DFT results

ordered MoGe₀.₅Si₁.₅ (space group Amm2, orthorhombic)
functional: GGA-PBEsol
bulk modulus: 209 GPa

A-type O₃Y₂
functional: GGA-PBEsol
a: 3.635 Å
c lattice constant: 5.780 Å
mass per unit volume: 5.670 g/cc
average nearest-neighbor distance: 2.256 Å
experiment: O3Y2 (cubic, Ia-3): density 5.03 g/cm³ (theoretical density)

AsBaBe₂P (space group I4mm, tetragonal)
functional: HSE
ΔHf: -0.79 eV/atom

HfZrMo3Cr (space group R3m)
functional: HSEsol+SOC
density of electronic states g(E) within roughly 0.4 eV on either side of the Fermi level: 0.451 states/eV per atom
excess enthalpy over a mechanical mixture of R3̄m Hf₂Mo₃Cr and R3̄m Zr₂Mo₃Cr: -0.626 meV per atom